First-principles data

With WC, we obtain for MoZr2TiSi8 (Amm2) a near-Fermi-level density of states (DOS, window half-width ≈ 0.4 eV) of 0.458 states/eV per atom.
Calculations on CsRu2O6 (Fd-3m, no. 227) with WC yield a near-Fermi-level density of states (DOS, window half-width ≈ 0.4 eV) of 0.743 states/eV per atom.
Calculations on gamma′-tetrairon mononitride (antiferromagnetic order between adjacent (111) planes) with DFT-PBE yield a near-Fermi-level density of states (DOS, window half-width ≈ 0.4 eV) of 1.262 states/eV per atom, a largest local spin magnetic moment μ_spin of 2.623 μB and an E − EFM (reference started ferromagnetic) of 165.3 meV per Fe atom. Experimentally, Fe4N (Pm-3m) has an ordered moment of 2 μB (for Fe, face-centre site next to N, approximate).
Calculations on Mo3ReS5Se3 (P3m1, no. 156) ((0001) biaxial strain, ε = +0.8%) with DFT-PBE yield a near-Fermi-level density of states (DOS, window half-width ≈ 0.4 eV) of 0.241 states/eV per atom, a spin polarisation of the electronic states near the Fermi level of 17.28 % and a largest local spin magnetic moment μ_spin of 0.378 μB.